r2SCAN run on Al2Ga2In3P7 in #119 finished: electron effective mass m* = 0.32 mₑ